First-principles data

Q: What does SevenNet-l3i5 (machine-learned potential) give for rock-salt InN (Fm-3m) (-1.6% biaxial strain in the (001) plane)?
A: The lowest optical phonon at the zone centre (negative if imaginary) is 179.2 cm⁻¹.

Task: estimate the rev-vdW-DF2 result for AlGeS3 (P-31m) (on the lattice of InGeS3) (remark: doubtful: a control may not isolate what it is meant to, or may not be quite as described).
Answer: bulk modulus 19 GPa

Task: estimate the DFT-HSE06 result for trigonal CsRbPdSi$_2$ (P3m1).
Answer: mean electron effective mass 0.38 m_e

Q: What does PET-OMat-S (machine-learned potential) give for rhombohedral InAgS (R$\bar{3}$m)?
A: The formation energy is 0.00 eV/atom.

Q: What does SevenNet-0 (machine-learned potential) give for Mg2SnO4 (Cmc21)?
A: The formation energy is -2.23 eV/atom.

Q: What does SevenNet-l3i5 (machine-learned potential) give for monoclinic FeCo$_3$Ru$_4$Ni$_6$ (Pm) (remark: without LO-TO splitting)?
A: The highest zone-center phonon frequency is 325 cm-1.

Q: What does DFT (LDA) give for BaSiP2O8 (C2/m)?
A: The mean electron effective mass is 0.52 m_e.

Q: What does DFT (LDA) give for Ca3SO6 (R-3)?
A: The hole mass (harmonic mean over directions) is 2.167 m_e.